Simulation summary

r²SCAN run on LaRhAs2 in Cmcm finished: density of electronic states at εF = 0.33 per eV per atom
r²SCAN run on NbWMo3 in C2/m finished: density of electronic states at εF = 0.47 per eV per atom
r²SCAN run on Ba2Mg3InGe4 in P-4m2 finished: density of electronic states at εF = 0.15 per eV per atom
r²SCAN run on NbPd2Pt5 in I4/mmm finished: density of electronic states at εF = 0.98 per eV per atom